Calculated properties

Ca2PbCl6 (P-31m) by r2SCAN+rVV10 => field gradient Vzz (Cl) 5.70 ×10²¹ V/m², field gradient's asymmetry (Cl) 0.86, quadrupole coupling size (Cl) 11.3 MHz, highest NQR line (Cl) 6.29 MHz
AgSn5Sb4 (I4/mmm) by r2SCAN+rVV10 (remark: metallic, and in good metals electrons carry most of the heat) => bulk over shear modulus 2.92, longitudinal sound speed 3.46 km/s, transverse sound speed 1.68 km/s, mean sound speed 1.88 km/s, Debye temperature 186 K, minimum lattice thermal conductivity 0.42 W/(m K)
TaNiPd6 (I4/mmm) by DFT (r2SCAN) => permittivity at 633 nm (ε1) -9.9, permittivity at 633 nm (ε2) 36
Cu3BS4 (I-42m) by DFT (r2SCAN) (remark: metallic, and in good metals electrons carry most of the heat) => electronic thermal conductivity by Wiedemann Franz at 300 K 23 W/(m K), bulk over shear modulus 2.64, longitudinal sound speed 5.97 km/s, transverse sound speed 2.99 km/s, mean sound speed 3.36 km/s, Debye temperature 400 K, minimum lattice thermal conductivity 1.1 W/(m K)
RaGdMn2O5 (P4/mmm) by r2SCAN+U => permittivity at 633 nm (ε1) 3.5, permittivity at 633 nm (ε2) 0.25
Ca5Pt2Ag (I4/mcm) by DFT (r2SCAN) => volume 27.0 Å³/atom
NaMo2O2(PO4)(P2O7) (P-1) by r2SCAN+U => electron density of states mass 14 m_e, effective density of conduction states at 300 K 1.3e+21 per cm³, distance to the next conduction band of its spin 0.02 eV, hole mass 12 m_e, hole density of states mass 9.9 m_e, effective density of valence states at 300 K 7.8e+20 per cm³
Cs3Y2PuTe6 (C2/m) by r2SCAN+rVV10 => field gradient Vzz (Y) 0.50 ×10²¹ V/m², field gradient's asymmetry (Y) 0.02
Ti6Sb2P (P-62m) by DFT (r2SCAN) => width of hyperbolic range 0.00 eV, mean interband ε2 from 800 to 2500 nm 39
TiNbVAl (F-43m) by DFT (r2SCAN) => bulk modulus 131 GPa
CsRb3Cu2P2 (Pm) by r2SCAN+rVV10 shifted to the HSE06 gap => refractive index at long wavelengths 2.44, electronic permittivity 5.95, refractive index at 589 nm 2.85, birefringence at long wavelengths 0.305, birefringence at 589 nm 0.678, onset of direct absorption at 1 per μm 1.95 eV
ErCuS2 (Pnma) by DFT (r2SCAN) => shear modulus 35.1 GPa, Young's modulus 91.9 GPa, Poisson ratio 0.31, density 6.07 g/cm³, hydrostatic bulk modulus 80.3 GPa, universal anisotropy index 0.29; vs experiment: ErCuS2 (orthorhombic ErCuS2 type, P212121): density 6 g/cm³ (X-ray density)
Sc2PtZn3 (Fmmm) by DFT (r2SCAN) => colour CIELAB (L*) 77, colour CIELAB (a*) 6, colour CIELAB (b*) 5, colour CIELAB (C*) 8
Ag7CoF12 (P-1) by r2SCAN+U => elastic constant (C44) 15.8 GPa, elastic constant (C55) 7.4 GPa, elastic constant (C66) 13.8 GPa, elastic constant (C14) -1.2 GPa, elastic constant (C15) -3.2 GPa, elastic constant (C16) 3.8 GPa
MnB2O4 (C2/c) by r2SCAN+U shifted to the HSE06 gap => refractive index at 589 nm (along c) 1.75, refractive index at 589 nm (perpendicular to the bc plane) 1.77, refractive index at 589 nm (along b) 1.78
CrRuO4 (I4_1md) by r2SCAN+U => absorption of a small sphere in water (400 to 700 nm) 13 μm²/μm³, absorption of a small sphere in water (700 to 1350 nm) 6.8 μm²/μm³